Calculated properties

monoclinic HfO2 in P21/c, Si on Hf's site next to W on Hf's site, charge 0, spin 1, about C1 symmetry, nucleus: W with 7 O at 2.03 to 2.36 Å, part of the defect and with the most spin by DD-PBE0 on HSE06 geometries (remark: transition-metal guests' couplings missed their lab check; the orbital term is left out, and may be large; the isotropic part lacks core polarization) => anisotropic ¹⁸³W hyperfine coupling constant b (A∥ = a + 2b) 12.8 MHz
HfZrO4 in Pc, La on Hf's site next to W on Hf's site, polar orthorhombic phase, Hf and Zr in alternate (001) planes, charge -2, spin 3/2, about C1 symmetry, nucleus: W with 6 O at 2.07 to 2.19 Å, part of the defect and with the most spin by r²SCAN on HSE06 geometries (remark: transition-metal guests' couplings missed their lab check; the orbital term is left out, and may be large; the isotropic part lacks core polarization; in a test radical the isotropic part was over 25% off the all-electron value) => anisotropic ¹⁸³W hyperfine coupling constant b (A∥ = a + 2b) -1.93 MHz